Simulation summary

CH3CH2CH2CH* → CH3CH2CH2C* + H* on Mo(110) | rev-vdW-DF2 (remark: this method missed its lab check) | activation energy (E_a) relative to the adsorbed reactant state 0.29 eV
CH2CH* dissociation into CH2* and CH* on Ru(0001) | r2SCAN+rVV10//rev-vdW-DF2 (remark: the same calculation in rev-vdW-DF2 missed its lab check) | activation energy (E_a) relative to the adsorbed reactant state 1.04 eV